Simulation summary

At the r²SCAN level, a (2 1 0)-oriented Ag2CdGeS4 surface (Pna2_1, #33) (Ag termination above AgS) shows a Δz of surface Ag (positive away from the slab center) of -0.61 Å.
According to r²SCAN, a (1 0 1)-oriented PdPb2 surface (I4/mcm, #140) (Pb termination above Pd) has a Δz of surface Pb (positive away from the slab center) of -0.12 Å.
According to r²SCAN, a (0 1 0)-oriented YNbO2(SeO3)2 surface (Cmce, #64) (half a plane of O termination above O) has a Δz of surface O (positive away from the slab center) of -0.06 Å.
According to r²SCAN, a (1 1 0)-oriented Mg2TaN3 surface (C2/c, #15) (MgN termination above Mg) has a Δz of surface N (positive away from the slab center) of -0.04 Å and a Δz of surface Mg (positive away from the slab center) of -0.19 Å.
At the r2SCAN+rVV10 level, a (0001)-oriented Mn2TiS6 surface (P-3m1, #164) (S termination above Mn, S and S) shows a Δz of surface S (positive away from the slab center) of 0.01 Å.
According to r2SCAN+rVV10, a (3 3 1)-oriented Cs2GeCl6 surface (Fm-3m, #225) (2 Cl termination above CsCl) has a Δz of surface Cl (positive away from the slab center) of -0.03 Å.
At the r²SCAN level, the (101) surface of YNi2Si2 (I4/mmm) (ending in half a plane of Y over Ni) shows a Δz of surface Y (positive away from the slab center) of -0.25 Å.
According to r²SCAN, the (011) surface of SrRh5As2 (Immm) (ending in half a plane of Sr over Rh) has a Δz of surface Sr (positive away from the slab center) of -0.34 Å.
At the r²SCAN level, a (1 0 -1)-oriented Ba2Cu(OH)6 surface (P2_1/c, #14) (H termination above O) shows a Δz of surface H (positive away from the slab center) of -0.05 Å.
At the r²SCAN level, a (1 0 -2)-oriented Sr3W2O9 surface (C2/c, #15) (O termination above O and O) shows a Δz of surface O (positive away from the slab center) of 0.22 Å.
According to r²SCAN, a (0 0 1)-oriented TiBi2 surface (Fddd, #70) (half a plane of Bi termination above Bi) has a Δz of surface Bi (positive away from the slab center) of -0.06 Å.
According to r²SCAN, a (1 0 0)-oriented SrPdSi surface (P2_13, #198) (Pd termination above Sr) has a Δz of surface Pd (positive away from the slab center) of -0.13 Å.
At the r²SCAN level, a (1 1 0)-oriented BaSi6ON8 surface (Imm2, #44) (half a plane of Ba termination above N) shows a Δz of surface Ba (positive away from the slab center) of -0.47 Å.
At the r²SCAN level, a (1 1 -1)-oriented Bi5Fe2O12 surface (C2/m, #12) (Bi termination above 3 O) shows a Δz of surface Bi (positive away from the slab center) of 0.04 Å.
According to r²SCAN, a (1 0 0)-oriented Ba2TiNbO6 surface (Fm-3m, #225) (half a plane of Ba2O2 termination above TiNbO4) has a Δz of surface Ba (positive away from the slab center) of -0.14 Å and a Δz of surface O (positive away from the slab center) of -0.02 Å.
At the r2SCAN+rVV10 level, a (1 1 0)-oriented Ba3GaSb3 surface (Pnma, #62) (Ba termination above Sb, Ba (out of BaSb), Sb (out of BaSb), Ga, Ba, Sb, Ba, Sb, Ba, Sb and Ga) shows a Δz of surface Ba (positive away from the slab center) of -0.33 Å.
At the r²SCAN level, a (0 1 0)-oriented Ba2F5 surface (Ibam, #72) (half a plane of F termination above F and Ba) shows a Δz of surface F (positive away from the slab center) of -0.08 Å.
At the r²SCAN level, a (0 0 1)-oriented SmPdGa surface (Pnma, #62) (Sm termination above Pd) shows a Δz of surface Sm (positive away from the slab center) of -0.21 Å.
At the r²SCAN level, a (1 1 6)-oriented La2NiGa10 surface (I4/mmm, #139) (Ga termination above 3 Ga) shows a Δz of surface Ga (positive away from the slab center) of 0.00 Å.
At the r²SCAN level, a (1 0 0)-oriented YbB6 surface (Pm-3m, #221) (half a plane of Yb termination above B) shows a Δz of surface Yb (positive away from the slab center) of -0.50 Å.
According to r²SCAN, a (0 1 0)-oriented Rb3AuPb4 surface (Pmmn, #59) (half a plane of Rb termination above Pb) (remark: The ionisation energy lies outside the usual range, so it may be wrong) has a Δz of surface Rb (positive away from the slab center) of -0.23 Å.
According to r²SCAN, the (21-34) surface of HfNb3O6 (R-3) (ending in Hf0.5Nb0.5O2 (out of HfNb3O6) over Hf0.5Nb2.5O4 (out of HfNb3O6) and HfNb3O6) has a Δz of surface O (positive away from the slab center) of 0.02 Å, a Δz of surface Nb (positive away from the slab center) of -0.01 Å and a Δz of surface Hf (positive away from the slab center) of -0.26 Å.
According to r²SCAN, a (1 0 0)-oriented cubic Laves phase LaAl2 surface (Fd-3m, #227) (half a plane of La termination above 2 Al) has a Δz of surface La (positive away from the slab center) of -0.04 Å.
According to r2SCAN+rVV10, a (1 0 0)-oriented InSbS surface (C2/m, #12) (S termination above Sb) has a Δz of surface S (positive away from the slab center) of 0.00 Å.
According to r²SCAN, a (1 1 0)-oriented Zr3Si surface (P4_2/n, #86) (2 Zr termination above ZrSi) has a Δz of surface Zr (positive away from the slab center) of -0.22 Å.
At the r2SCAN+U level, a (0 0 1)-oriented Cr2Te4O11 surface (P2_1/c, #14) (O termination above O and Te) shows a Δz of surface O (positive away from the slab center) of -0.37 Å.
According to r²SCAN, the (111) surface of ZnMn2Se4 (Fd-3m) (ending in half a plane of Mn over Zn) has a Δz of surface Mn (positive away from the slab center) of -0.34 Å.
According to r²SCAN, the (010) surface of Ge(SO3)2 (P21/c) (ending in O over O, S, O and Ge) has a Δz of surface O (positive away from the slab center) of 0.45 Å.
At the r2SCAN+U+rVV10 level, a (1 0 0)-oriented K2CoCl4 surface (P2_1/c, #14) (K termination above Cl) shows a Δz of surface K (positive away from the slab center) of -0.70 Å.
At the r2SCAN+rVV10 level, a (1 0 1)-oriented BaP4Te2 surface (Pnma, #62) (half a plane of Te termination above Ba) shows a Δz of surface Te (positive away from the slab center) of 0.00 Å.
At the r²SCAN level, a (10-110)-oriented Be2(BO3)F surface (R-3c, #167) (half a plane of F termination above O) shows a Δz of surface F (positive away from the slab center) of -0.10 Å.
At the r2SCAN+rVV10 level, a (0001)-oriented PtSe surface (R-3m, #166) (Se termination above Pt) shows a Δz of surface Se (positive away from the slab center) of -0.01 Å.